Calculated properties

At the DD-PBE0 on HSE06 geometries level, a C–C defect pair (CSi–CSi) in 4H-SiC (4H polytype, charge +1, spin 1/2, on the quasi-cubic site of Si and the quasi-cubic site of Si, about C1 symmetry, nucleus: Si with 4 C at 1.86 to 1.91 Å, 1.91 Å from the atom with the most spin) (remark: the isotropic part lacks core polarization) shows an isotropic HFCC of ²⁹Si of 28.9 MHz and a ²⁹Si anisotropic hyperfine parameter b (with A∥ = a + 2b) of 1.45 MHz.